{"compound": "Zn2Si", "space_group": "Fm-3m, #225", "system": "+2% (001) biaxial strain", "method": "HSE06", "electronic DOS in a window of about ±0.2 eV centered on the Fermi energy [states/eV per atom]": 0.168, "average Fermi velocity [10⁵ m/s]": 10.27, "ΔE vs. the undeformed cell [meV/atom]": 4.657, "average in-plane stress (tensile positive) [GPa]": 1.769}
{"compound": "Ta3RuN4", "space_group": "P-6m2, #187", "method": "r2SCAN-L", "E_form [eV atom⁻¹]": -0.73}